Computed values

crystal	symmetry	method	cell volume per atom [Å³/atom]
Ti2Ta3	C2/m	r²SCAN	17.7